First-principles data

B2GP-PLYP-D3(BJ)//ωB97X-D3(BJ) gives the gas-phase dissociative ionization e⁻ + AlEt3 → AlEt2 + C2H5⁺ + 2 e⁻ (remark: not checked against measurements) a minimum energy thermochemically required for the reaction at 0 K of 11.28 eV. r2SCAN-D4//ωB97X-D3(BJ) gives the gas-phase ion-pair formation e⁻ + RuH2Cl2 → RuH2Cl⁺ (rearranged) + Cl⁻ + e⁻ (remark: not checked against measurements; a ground state's spin is unsure) a minimum energy thermochemically required for the reaction at 0 K of 8.76 eV. ωB97M-V//ωB97X-D3(BJ) gives the gas-phase dissociative electron attachment e⁻ + TaF5(PH3) → TaF4(PH3) + F⁻ (remark: not checked against measurements) a minimum energy thermochemically required for the reaction at 0 K of 2.80 eV. PBE0-D3(BJ)//ωB97X-D3(BJ) predicts that the gas-phase dissociative electron attachment e⁻ + SiCl(NMe2) → Si(NMe2) + Cl⁻ (remark: not checked against measurements) has a minimum energy thermochemically required for the reaction at 0 K of 0.93 eV.